We ran MS-PBEl on LaIr [R-3m, #166] and found that its mean atomic volume is 31 Å^3/atom. We ran DFT (PBEsol) on ZnSc2In [Cmcm, #63] (remark: doubtful: the cells may differ in a second way, such as a distortion that only some of them made, so their differences needn't come from the stated change) and found that its electron-phonon coupling constant λ is 0.209 and its average distance an electron travels between collisions at 300 K is 5.590 nm.